When Si at an Al site of the [1-10] Σ9 (221) symmetric tilt grain boundary in RuAl with the CsCl structure (replacing the most tightly squeezed aluminum atom, one solute atom for every 0.80 nm²) is calculated with DFT-r2SCAN (remark: not checked against measurements), the segregation energy relative to a substitutional site in bulk RuAl (negative = favorable segregation) is -0.32 eV.